Simulation summary

As vacancy in the interfacial region of pseudomorphic In0.5Al0.5As on In0.5Ga0.5As(001), 0.7 Å into the In0.5Ga0.5As from interface 1, at a site bonded to 1 Al + 1 Ga + 2 In by HSE06 (remark: one site in one model; one charge is only metastable; this method missed its lab check) => defect transition level (+3/+1) above E_V of In0.5Al0.5As -0.08 eV, energy from the +3/+1 defect transition level up to the In0.5Al0.5As CBM 1.41 eV, defect transition level (+2/+1) above E_V of In0.5Ga0.5As -0.59 eV, energy from the +2/+1 defect transition level up to the In0.5Ga0.5As CBM 1.10 eV, defect transition level (+2/+1) above E_V of In0.5Al0.5As -0.37 eV, energy from the +2/+1 defect transition level up to the In0.5Al0.5As CBM 1.70 eV